Calculated properties

r²SCAN gives triclinic tungsten trioxide (P1̄, #2) a bulk modulus of 42 GPa. Experiment gives WO3 (P21/c) a bulk modulus of 27 GPa.
r²SCAN predicts that Zr₃CoNiRhAl₃ (P6̄, #174) has a bulk modulus of 148 GPa.
r²SCAN predicts that MgHfRh₂ (Fm3̄m, #225) has a bulk modulus of 172 GPa.
r2SCAN+rVV10 gives InGaSeS (P-3m1) a bulk modulus of 32 GPa.